First-principles data

| Crystal | Space group | Case | Functional | Remark | Result |
|---|---|---|---|---|---|
| FeB-type zirconium monogermanide | - | - | phonons alone in r²SCAN, at 300 K | - | electronic mean free path ℓ at T = 300 K from r²SCAN, with any spin–orbit coupling correction included 17.6 nm; phonon-limited electrical resistivity at 300 K (r2SCAN, including any spin-orbit correction) 26.78 micro-ohm cm |
| Li$_2$ZnSnTe$_4$ | #121 | - | r2SCAN | - | LTC in the direction of easiest heat flow at 300 K from the phonon Boltzmann equation at the r2SCAN level 8.01 W m-1 K-1 |
| Li$_2$NiMn(PO$_4$)$_2$ | #26 | - | r²SCAN+U | - | ΔH$_f$ -2.39 eV atom⁻¹ |
| Bi$_2$Ta$_3$S$_6$ | #193 | - | r²SCAN+rVV10 | - | plasma frequency maximized over polarization directions 2.60 eV |
| BaCu2As4 | Fddd | (013) surface | r2SCAN | - | surface formation energy 0.46 J/m² |
| Sc$_5$TiN$_6$ | #12 | - | r2SCAN | - | shear modulus G 178 GPa; Young modulus 423 GPa |
| (0001)-oriented Pr$_2$N surface | #164 | - | r2SCAN | - | surface formation energy 0.72 J/m² |
| BiIn$_4$Te$_3$ | #139 | - | r²SCAN+rVV10 | - | signed spin polarisation of the current (majority +, minority −) 0.00 %; RMS Fermi velocity v$_F$,rms 11.47 10⁵ m/s; smallest principal value of the plasma frequency tensor 5.79 eV; ρλ product 15.5 10⁻¹⁶ Ω m²; product of bulk resistivity and mean free path along the most favourable axis 14.6 10⁻¹⁶ Ω m²; ρλ along the worst axis 17.5 10⁻¹⁶ Ω m² |
| Ti$_4$TaC$_4$ | #12 | - | r2SCAN | - | mass per unit volume 6.74 g/cm³; energy relative to the most stable decomposition products 0 meV/atom; cohesive energy per atom 7.30 eV atom⁻¹; DOS at the Fermi level 0.31 per eV per atom |
| Nb$_4$AlC$_2$ | #63 | - | r²SCAN with the coupling to phonons | - | r2SCAN electronic specific heat coefficient γ, including any spin-orbit correction 10.24 mJ/(mol K²) |
| zinc antimonite | #135 | temperature: 900, carriers: holes, doping: 19 | r2SCAN | - | best-to-worst-axis S²σ ratio at 900 K from AMSET, at the hole concentration that maximises the best-axis S²σ 2.5; peak p-type ZT at 900 K with an assumed lattice thermal conductivity 0.30; deformation potential E$_{def}$ of the valence band 0.9 eV; ε$_∞$ (AMSET input) 4.5; ε$_s$ (AMSET input) 10.9; effective polar optical phonon energy 45 meV |
| K3Ca2Cl7 | Cmc21 | - | r2SCAN | - | ΔH$_f$ -2.51 eV atom⁻¹ |
| (100)-oriented tungsten tetrachloride surface | #12 | - | r²SCAN+rVV10 | - | surface formation energy 0.15 J/m² |
| TaNbW$_2$S$_8$ | #25 | temperature: 300, mass of: S, mass: 79.0 | Boltzmann equation in r²SCAN+rVV10, with S's mass set to 79 | without scattering by electrons; metallic, and in good metals electrons carry most of the heat; the lattice part leaves out scattering by electrons, so may be too high | r2SCAN Boltzmann-transport lattice thermal conductivity κ$_{lat}$ at 300 K, averaged over x, y and z, with the mass of one element artificially changed 25.53 W m-1 K-1; lattice thermal conductivity along the most conductive direction at 300 K (BTE, r2SCAN, atomic mass of one element changed) 39.17 W m-1 K-1; minimum over directions of the lattice thermal conductivity κ$_l$ at 300 K from r2SCAN Boltzmann transport with mass substitution on one element 1.82 W m-1 K-1; ratio of κ$_{ph}$ along the most conductive direction to that along the least conductive at 300 K with one element assigned a different mass (Boltzmann transport, r²SCAN meta-GGA) 21.56; isotopically pure average lattice thermal conductivity at 300 K (r2SCAN, BTE, one element's mass changed) 25.90 W m-1 K-1; BTE-calculated LTC along the a axis at 300 K using r2SCAN with one element assigned a different mass 39.17 W m-1 K-1 |
| TaSbO$_4$ | #52 | - | r²SCANh | - | net magnetization 0.00 μB per atom |
| CaTm$_3$Mn$_4$Si$_4$ | #99 | - | r2SCAN | 4f levels left out | theoretical bandgap energy 0.00 eV |
| Sc$_5$SiSe$_5$ | #12 | - | r²SCAN, with independent particles | - | film extinction coefficient at 365 nm 1.74; film RI at 365 nm 2.71 |
| Ti3V2Ge3 | P63/mcm | - | PBEsol | - | net magnetization 0.00 μB per atom |
| (10$\bar{1}$)-oriented PSe$_2$ surface | #4 | - | r²SCAN+rVV10 | - | surface formation energy 0.18 J/m² |
| ordered Zr$_{0.5}$Ti$_{0.5}$C | #166 | - | r2SCAN | - | net magnetization 0.00 μB per atom |
| tetragonal cesium perrhenate | #141 | - | r2SCAN | - | net magnetization 0.00 μB per atom |
| (310)-oriented Ta$_4$BeAl surface | #124 | - | r2SCAN | - | work function 4.20 eV |
| (10$\bar{1}$)-oriented ZnHPO$_4$·H$_2$O surface | #1 | - | r²SCAN+rVV10 | - | surface formation energy 0.72 J/m² |
| V$_5$S$_4$ | #87 | - | r2SCAN | - | maximum local magnetic moment 1.36 μ_B; μ$_{0M}$ 0.00 T; Fermi-level spin polarization magnitude 0.00 % |